Calculated properties

With HSE12s, we obtain for a (110) slab of tetragonal Rh5Pd (P4/mmm, tetragonal) (t_film = 7.6 Å) (remark: doubtful: it includes the strain energy of another functional's geometry) a specific surface energy of 2.55 J/m². Calculations on Ti3Pt2NiGe3 (P3m1) with DFT (PBEsol) yield an effective mass of electrons of 1.88 m0.